| Crystal | System | Functional | Remark | a_iso(⁹¹Zr) [MHz] |
|---|---|---|---|---|
| m-ZrO₂ | nearest-neighbor N_O–Si_Zr pair, charge +2, spin 1/2, on the O site with 3 Zr at a mean 2.09 Å, about C1 symmetry, nucleus: Zr with 6 O at 2.05 to 2.28 Å and 1 N at 2.24 Å, 2.24 Å from the atom with the most spin | PBEsol on HSE06 geometries | the isotropic part is numerically unsure by about 3 MHz; the isotropic part lacks core polarization | 5.73 |